DFT results

1. Ca2TiSnO6 in P4/mmm: rigid-ion Morse (force field) (remark: without LO-TO splitting) highest zone-center phonon 861 cm⁻¹
2. GaBAsSb in Immm: GGA-PBEsol density of states within about 0.2 eV of the Fermi level 0.413 states/eV per atom, mean Fermi velocity 9.430 10⁵ m/s